Formula, System, Method, Ca–O(ligand) Wiberg bond index, Smallest WBI between Ca and a coordinated water molecule, Ca–H₂O Wiberg bond order (highest value)
uncharged aqueous species [Ca(H₂SiO₄)(H₂O)₆], "capped octahedral, singlet, ligand bound by 1 O, protonated at O ×2; ligand, in any protonation state: silicate", ωB97M-V/SMD//B3LYP-D4 with no outer waters, 0.06, 0.04, 0.07